HSE06 on r2SCAN geometries run on amorphous 1:4:1 indium-gallium-zinc oxide, Ga atom (bonded to 4 O at 1.82 to 1.89 Å) (the higher in coupling of 2 such), defect-free, quenched sample 3 (remark: such values missed their lab check; a learned potential made the glass) finished: ⁷¹Ga quadrupolar coupling constant C_Q = 21.9 MHz
r²SCAN run on non-crystalline In-Ga oxide of metal composition In:Ga = 1:2, Ga atom (bonded to 5 O; 3.78 Å from the defect) at interstitial H (charge -1; as H on metal; nearest metals Ga at 1.6 Å, In at 2.5 Å, Ga at 2.7 Å, Ga at 2.8 Å and In at 3.5 Å) (remark: such values missed their lab check; a learned potential made the glass; usually not the lowest form at this charge; includes a lasting rearrangement of the glass) finished: ⁷¹Ga quadrupolar coupling constant C_Q = 13.0 MHz, asymmetry parameter η of the electric field gradient tensor = 0.69